Calculations on an O atom (bonded to 2 In and 2 Zn; 3.59 Å from the defect) at an O vacancy (charge +2; the missing O was bonded to 1 Ga and 2 Zn; nearest metals Zn at 2.0 Å, Ga at 2.1 Å, Zn at 2.3 Å, In at 3.5 Å and Ga at 3.6 Å) in amorphous In-Ga-Zn oxide (In:Ga:Zn = 4:2:3) with HSE06 on r2SCAN geometries (remark: such values missed their lab check; a learned potential made the glass) yield a ¹⁷O quadrupole coupling constant (C_Q) of 3.16 MHz.

Calculations on an O atom (bonded to 2 Ga and 1 Zn at 1.83 to 1.99 Å) (the lower in coupling of 2 such) in a-InGaZnO4 at a low density of 4.75 g/cm³ (defect-free, quenched sample 4) with r2SCAN with semicore states (remark: such values missed their lab check; a learned potential made the glass; the sign means little, as η is near 1) yield a ¹⁷O quadrupole coupling constant (C_Q) of 4.11 MHz.

Calculations on an O atom (bonded to 2 Ga and 1 Zn; to 3 Ga and 1 Zn without the defect; 3.11 Å from the defect) at an O vacancy holding one H (charge +1; as H on metal; the missing O was bonded to 2 In, 1 Ga and 1 Zn; nearest metals In at 2.1 Å, In at 2.2 Å, Ga at 2.2 Å, Zn at 2.6 Å and Zn at 3.6 Å) in amorphous In-Ga-Zn oxide (In:Ga:Zn = 1:3:2) with r²SCAN (remark: such values missed their lab check; a learned potential made the glass) yield a ¹⁷O quadrupole coupling constant (C_Q) of -4.11 MHz and an EFG asymmetry parameter η of 0.59.

Calculations on an O atom (bonded to 1 In, 1 Ga and 2 Zn; 2.81 Å from the defect) at interstitial H (charge -1; as H on metal; nearest metals Zn at 1.7 Å, In at 1.8 Å, Zn at 2.6 Å, Zn at 3.1 Å and Ga at 3.2 Å) in amorphous In-Ga-Zn oxide (In:Ga:Zn = 5:1:3) with r²SCAN (remark: such values missed their lab check; a learned potential made the glass; usually not the lowest form at this charge) yield a ¹⁷O quadrupole coupling constant (C_Q) of -2.61 MHz and an EFG asymmetry parameter η of 0.40.

Calculations on an O atom (bonded to 1 Ga and 2 Zn at 1.82 to 1.93 Å) in amorphous In-Ga-Zn-O (In:Ga:Zn = 1:1:2) (defect-free, quenched sample 2) with r2SCAN with semicore states (remark: such values missed their lab check; a learned potential made the glass) yield a ¹⁷O quadrupole coupling constant (C_Q) of 3.62 MHz.

With HSE06 on r2SCAN geometries, we obtain for an O atom (bonded to 1 In and 2 Ga; 2.92 Å from the defect) at interstitial H (charge -1; as H on metal; nearest metals Zn at 1.6 Å, In at 2.1 Å, Ga at 2.7 Å, Zn at 2.8 Å and In at 3.2 Å) in amorphous In-Ga-Zn-O (In:Ga:Zn = 2:1:1) (remark: such values missed their lab check; a learned potential made the glass; usually not the lowest form at this charge) a ¹⁷O quadrupole coupling constant (C_Q) of 5.84 MHz.

With HSE06 on r2SCAN geometries, we obtain for an O atom (bonded to 1 In and 3 Zn; to 4 Zn without the defect; 2.29 Å from the defect) at an O vacancy (charge 0; the missing O was bonded to 1 In and 3 Zn; nearest metals Zn at 1.8 Å, Zn at 1.8 Å, Zn at 1.8 Å, In at 2.2 Å and Zn at 3.1 Å) in amorphous ternary oxide containing indium and zinc in a mole ratio of 1 to 3 (remark: such values missed their lab check; a learned potential made the glass; includes a lasting rearrangement of the glass) a ¹⁷O quadrupole coupling constant (C_Q) of 1.75 MHz.

Calculations on an O atom (bonded to 1 In and 2 Ga; 3.27 Å from the defect) at an O vacancy (charge +2; the missing O was bonded to 1 In and 2 Ga; nearest metals Ga at 2.4 Å, In at 2.5 Å, Ga at 2.9 Å, Ga at 2.9 Å and Ga at 3.3 Å) in amorphous In-Ga-Zn-O (In:Ga:Zn = 1:4:1) with HSE06 on r2SCAN geometries (remark: such values missed their lab check; a learned potential made the glass) yield a ¹⁷O quadrupole coupling constant (C_Q) of 5.44 MHz.

Calculations on an O atom (bonded to 4 In; 2.92 Å from the defect) at an O vacancy (charge 0; the missing O was bonded to 3 In; nearest metals In at 1.4 Å, In at 2.1 Å, In at 2.4 Å, In at 3.3 Å and In at 3.3 Å) in amorphous ternary oxide containing indium and zinc in a mole ratio of 2 to 1 with HSE06 on r2SCAN geometries (remark: such values missed their lab check; a learned potential made the glass) yield a ¹⁷O quadrupole coupling constant (C_Q) of 2.24 MHz.

Calculations on an O atom (bonded to 1 In and 3 Zn; 3.50 Å from the defect) at an O vacancy (charge 0; the missing O was bonded to 2 In and 2 Zn; nearest metals Zn at 1.6 Å, Zn at 1.7 Å, In at 1.9 Å, In at 2.6 Å and Ga at 3.4 Å) in amorphous In-Ga-Zn-O (In:Ga:Zn = 2:1:2) with HSE06 on r2SCAN geometries (remark: such values missed their lab check; a learned potential made the glass) yield a ¹⁷O quadrupole coupling constant (C_Q) of -2.50 MHz.

Calculations on an O atom (bonded to 3 In and 1 Ga; 3.38 Å from the defect) at interstitial H (charge -1; as a hydroxyl; nearest metals In at 2.6 Å, Ga at 2.7 Å, In at 2.7 Å, In at 3.1 Å and Zn at 3.2 Å) in amorphous In-Ga-Zn-O (In:Ga:Zn = 10:1:1) with HSE06 on r2SCAN geometries (remark: such values missed their lab check; a learned potential made the glass; metals trap two of the electrons, and in HSE06 such forms are almost never as stable as charge +1; includes a lasting rearrangement of the glass; the sign means little, as η is near 1) yield a ¹⁷O quadrupole coupling constant (C_Q) of -2.27 MHz.

With LAK on r2SCAN geometries, we obtain for an O atom (bonded to 2 In and 1 Ga; 3.77 Å from the defect) at an O vacancy holding two H (charge 0; as two H on metals; the missing O was bonded to 2 In, 1 Ga and 1 Zn; nearest metals In at 1.8 Å, Ga at 2.1 Å, Zn at 2.4 Å, In at 2.4 Å and In at 3.4 Å) in amorphous In-Ga-Zn-O (In:Ga:Zn = 2:3:1) (remark: such values missed their lab check; a learned potential made the glass) a ¹⁷O quadrupole coupling constant (C_Q) of 5.04 MHz.

Calculations on an O atom (bonded to 4 In; 2.75 Å from the defect) at an O vacancy holding one H (charge +1; as H on metal; the missing O was bonded to 1 In and 3 Zn; nearest metals Zn at 2.0 Å, Zn at 2.1 Å, Zn at 2.4 Å, In at 2.5 Å and In at 3.0 Å) in amorphous In-Ga-Zn-O (In:Ga:Zn = 3:1:1) with HSE06 on r2SCAN geometries (remark: such values missed their lab check; a learned potential made the glass; the sign means little, as η is near 1) yield a ¹⁷O quadrupole coupling constant (C_Q) of 1.55 MHz.

Calculations on an O atom (neighbours Zn at 1.86 Å (which has 4 O), Zn at 1.90 Å (4 O), In at 2.07 Å (5 O); 3.94 Å from the defect) at an O vacancy holding two H (charge 0; as two H on metals; the missing O was bonded to 1 In, 1 Ga and 2 Zn; nearest metals Zn at 1.9 Å, Ga at 1.9 Å, Zn at 2.2 Å, In at 2.8 Å and Ga at 3.4 Å) in amorphous In-Ga-Zn-O (In:Ga:Zn = 3:1:2) with LAK on r2SCAN geometries (remark: such values missed their lab check; a learned potential made the glass) yield a ¹⁷O quadrupole coupling constant (C_Q) of 5.59 MHz and an EFG asymmetry parameter η of 0.08.

With r²SCAN, we obtain for an O atom (bonded to 2 In and 1 Ga; to 3 In and 1 Ga without the defect; 3.06 Å from the defect) at an O vacancy holding one H (charge -1; as H on metal; the missing O was bonded to 2 In and 1 Ga; nearest metals In at 1.4 Å, In at 1.9 Å, Ga at 2.2 Å, In at 3.4 Å and In at 3.4 Å) in amorphous ternary oxide containing indium and gallium in a mole ratio of 2 to 1 (remark: such values missed their lab check; a learned potential made the glass; metals trap two of the electrons, and in HSE06 such forms are almost never as stable as charge +1; the sign means little, as η is near 1) a ¹⁷O quadrupole coupling constant (C_Q) of 4.74 MHz and an EFG asymmetry parameter η of 0.98.

With LAK on r2SCAN geometries, we obtain for an O atom (bonded to 1 In, 2 Ga and 1 Zn; 2.72 Å from the defect) at interstitial H (charge -1; as a hydroxyl; nearest metals In at 2.5 Å, In at 2.6 Å, In at 2.6 Å, Ga at 2.9 Å and In at 3.0 Å) in amorphous In-Ga-Zn-O (In:Ga:Zn = 1:2:1) (remark: such values missed their lab check; a learned potential made the glass; it may ionize in a larger cell; metals trap two of the electrons, and in HSE06 such forms are almost never as stable as charge +1; includes a lasting rearrangement of the glass) a ¹⁷O quadrupole coupling constant (C_Q) of 3.08 MHz.

With HSE06 on r2SCAN geometries, we obtain for an O atom (bonded to 3 Ga; 3.31 Å from the defect) at an O vacancy holding one H (charge +1; as H on metal; the missing O was bonded to 3 Ga; nearest metals Ga at 1.8 Å, Ga at 1.9 Å, Ga at 2.4 Å, Ga at 3.3 Å and Ga at 3.6 Å) in Ga2O3 in the amorphous state (remark: such values missed their lab check; a learned potential made the glass) a ¹⁷O quadrupole coupling constant (C_Q) of 5.92 MHz.

Calculations on an O atom (bonded to 3 In; 3.93 Å from the defect) at interstitial H (charge +1; as a hydroxyl; nearest metals In at 2.3 Å, In at 2.6 Å, Zn at 2.6 Å, In at 2.6 Å and In at 2.8 Å) in amorphous In-Ga-Zn-O (In:Ga:Zn = 4:1:1) with HSE06 on r2SCAN geometries (remark: such values missed their lab check; a learned potential made the glass) yield a ¹⁷O quadrupole coupling constant (C_Q) of 5.93 MHz.

Calculations on an O atom (bonded to 1 In and 2 Ga at 1.85 to 2.42 Å) in amorphous ternary oxide containing indium and gallium in a mole ratio of 1 to 5 (defect-free, quenched sample 1) with r²SCAN (remark: such values missed their lab check; a learned potential made the glass; the sign means little, as η is near 1) yield a ¹⁷O quadrupole coupling constant (C_Q) of -3.43 MHz and an EFG asymmetry parameter η of 0.95.

Calculations on an O atom (bonded to 2 In and 2 Zn; 3.11 Å from the defect) at interstitial H (charge -1; as a hydroxyl; nearest metals Ga at 2.4 Å, Zn at 2.6 Å, Zn at 2.6 Å, In at 2.8 Å and Ga at 2.9 Å) in amorphous In-Ga-Zn oxide (In:Ga:Zn = 2:2:1) with LAK on r2SCAN geometries (remark: such values missed their lab check; a learned potential made the glass; it may ionize in a larger cell; metals trap two of the electrons, and in HSE06 such forms are almost never as stable as charge +1; the sign means little, as η is near 1) yield a ¹⁷O quadrupole coupling constant (C_Q) of -1.56 MHz.